## reaction Ru(CH2CHCH2)2(cod)* → Ru(CH2CHCH2)(CH2CHCH)(cod)* + H* on Ru(0001) precovered with 10.1 H per nm², 1.59 nm² cell, cod: 1,5-cyclooctadiene
RPBE//rev-vdW-DF2 results
remark: the search may have missed a lower arrangement of the layer; the barrier may be too low, as DFT didn't follow the whole path; any barrier to entering the layer is left out
energy of the transition state relative to the gas-phase reactant: 1.33 eV

## reaction TiCpCl3* → TiCpCl2* + Cl* on Al-terminated Al3Ti(110) precovered with 2.9 CH3CH(CH2)CH3 per nm², A = 1.4 nm²
optB88-vdW//rev-vdW-DF2 results
remark: the same calculation in rev-vdW-DF2 missed its lab check on clean surfaces' barriers; the layer rearranges into a higher form than its reference, and a lower one may exist; the search may have missed a lower arrangement of the layer; any barrier to entering the layer is left out
energy of the transition state relative to the gas-phase reactant: -0.67 eV